crystal & symmetry & case & method & result \\
\hline
ordered Cd$_{0.5}$Zn$_{0.5}$Te & Pmm2, No. 25 & -1% (001) biaxial strain & LDA & energy relative to the unstrained cell 1.118 meV/atom; mean in-plane stress, positive in tension -0.588 GPa \\
Ru$_2$V & Immm, No. 71 & -1.6% (100) biaxial strain & MACE-MPA-0 (machine-learned potential) & energy relative to the unstrained cell 11.00 meV/atom; mean in-plane stress, positive in tension -8.131 GPa \\
GaInO$_3$ & R3c, No. 161 & +1.5% equibiaxial strain in (0001), other strain components zero & PET-MAD-S 1.6 (machine-learned potential) & energy relative to the unstrained cell 7.388 meV/atom; mean in-plane stress, positive in tension 6.988 GPa \\
B$_2$Al$_4$AsSb$_5$ & P3m1, No. 156 & strained +6.75% in shear between [0001] and [1$\bar{1}$00] & PBEsol & energy relative to the unstrained cell 10.29 meV/atom; shear stress 1.961 GPa \\
Cd$_4$MgS$_2$Se$_3$ & R3m, No. 160 & under uniaxial strain of -4.5% in the [0001] direction & TM & energy relative to the unstrained cell 9.249 meV/atom; uniaxial stress, positive in tension -2.247 GPa \\
GaAl3N3P & Amm2 & -0.5% uniaxial strain along [010] & mBEEF & energy relative to the unstrained cell 0.261 meV/atom; uniaxial stress, positive in tension -1.214 GPa \\
PtTe$_5$ & P2/m, No. 10 & strained +1.12% in shear between [010] and [100] & PET-OMat-S (machine-learned potential) & energy relative to the unstrained cell 0.307 meV/atom; shear stress 0.314 GPa \\
SnZnAg$_2$Te$_4$ & I$\bar{4}$, No. 82 & +1.5% (001) biaxial strain & LDA & energy relative to the unstrained cell 2.141 meV/atom; mean in-plane stress, positive in tension 0.730 GPa \\
Cu$_2$MgCa$_3$ & P4/mmm, No. 123 & -0.5% (100) biaxial strain & PET-OMat-S (machine-learned potential) & energy relative to the unstrained cell 0.192 meV/atom; mean in-plane stress, positive in tension -0.245 GPa \\
AlBN2 & Cm & +1% biaxial strain in the (010) plane & LDA & energy relative to the unstrained cell 2.512 meV/atom; mean in-plane stress, positive in tension 4.723 GPa \\
Pb$_6$S$_3$SeTe$_2$ & C2/m, No. 12 & strained +5.4% in shear between [010] and [100] & PBEsol & energy relative to the unstrained cell 14.12 meV/atom; shear stress 2.936 GPa \\
LiNbO$_2$ (lithium niobite) & P6$_3$/mmc, No. 194 & under uniaxial strain of -2% in the [11$\bar{2}$0] direction & PBEsol & energy relative to the unstrained cell 5.011 meV/atom; uniaxial stress, positive in tension -8.645 GPa \\